First-principles data

SiC in P-6m2, +1% uniaxial strain along [1-100] by LAK → electron effective mass m* 0.45 mₑ [measured: unstrained SiC (α, P63mc): electron mass 0.6 m_e (averaged effective mass)]
Ce3HfO8 in P4/mmm, at 3 GPa by DFT-PBE (remark: doubtful) → electron effective mass m* 7.27 mₑ
ordered Sn0.25Ge0.25Si0.5O2 in Imm2, #44, -2% isotropic strain within the (001) plane by DFT-PBEsol → electron effective mass m* 0.32 mₑ
TiO2-B, +1.5% isotropic strain within the (100) plane by GFN1-xTB (tight binding) (remark: doubtful) → electron effective mass m* 2.53 mₑ [measured: unstrained TiO2 (anatase, I41/amd): electron mass 1 m_e (single crystal)]
vacancy-ordered double perovskite K2TiCl6 in Fm-3m, #225 by DFT (LDA) (remark: doubtful) → electron effective mass m* 1.57 mₑ
ordered Si2.5Ge0.5N4 in Pm, #6, +1.5% isotropic strain within the (001) plane by DFT-PBE → electron effective mass m* 0.45 mₑ
ordered Rb0.5K0.5Br0.5I0.5 in P4/mmm, #123, +3.6% isotropic strain within the (001) plane by PBE+D3 → electron effective mass m* 0.38 mₑ
YGa2N3 in Immm, #71 by DFT-PBE → electron effective mass m* 0.11 mₑ